With r2SCAN meta-GGA, we obtain for an Al4NiPtRu2(11-20) slab in R-3m, #166 (4.2 Å thin film) a density of states N(E) averaged over approximately E_F ± 0.2 eV of 0.649 states/eV per atom.
With r2SCAN meta-GGA, we obtain for the (11-20) surface of Ta2NbWC2 in P3m1 (4.6 Å film) a density of states N(E) averaged over approximately E_F ± 0.2 eV of 0.714 states/eV per atom.
With HISS, we obtain for a Ni6Ti7(10-11) slab in R-3m, #166 (4.1 Å thin film) a density of states N(E) averaged over approximately E_F ± 0.2 eV of 0.641 states/eV per atom.
With BEEF-vdW, we obtain for a Cu3Pd(10-10) slab in P6_3/mmc, #194 (9.0 Å thin film) a density of states N(E) averaged over approximately E_F ± 0.2 eV of 0.276 states/eV per atom.